Simulation summary

PBEsol gives the B<sub>i</sub><sup>0</sup> defect in GaBP<sub>2</sub> (P3m1) (simulation box of 36 atoms) a largest host-atom relaxation distance of 0.872 Å.
PBE predicts that the Cd<sub>i</sub><sup>0</sup> defect in CdAl<sub>2</sub>Se<sub>4</sub> (Fd-3m) (simulation box of 28 atoms) has a largest host-atom relaxation distance of 1.840 Å.